[rev-vdW-DF2] transition state for diffusion of Cl into the Al-terminated γ-TiAl(110) surface, indices of the four-atom cell, 1.5 Cl atoms/nm², between its most stable site on the surface and that up to 2.15 Å deep (remark: the saddle leads to a state with a displaced host atom): largest displacement of a host atom = 1.22 Å, strain energy of the host lattice = 2.71 eV
[r²SCAN on HSE06 geometries] beta-Ga2O3 (C2/m, no. 12), Li dopant on a Ga site next to a Fe dopant on a Ga site, charge -2, spin 5/2, on the Ga site with 6 O at a mean 2.00 Å and the Ga site with 6 O at a mean 2.00 Å, about C1 symmetry: net spin on all the Fe atoms = 4.17 electrons, net spin on all the Ga atoms = 0.05 electrons, net spin on all the Li atoms = 0.00 electrons, net spin on all the O atoms = 0.78 electrons